Sr₄ZnAl in P4/mmm, no. 123
functional: DFT (r2SCAN)
plasma energy ħω_p: 3.03 eV
Fermi velocity v_F (rms): 5.12 ×10⁵ m/s
electrical resistivity times electron MFP: 29.6 ×10⁻¹⁶ Ω m²
lowest plasma frequency ω_p: 2.27 eV
maximum plasma frequency: 3.35 eV
ρ × λ (best axis): 23.1 ×10⁻¹⁶ Ω m²

YZrGa in I4/mmm, no. 139
functional: DFT (r2SCAN)
plasma energy ħω_p: 3.07 eV
Fermi velocity v_F (rms): 3.33 ×10⁵ m/s
transport spin polarisation: 17 %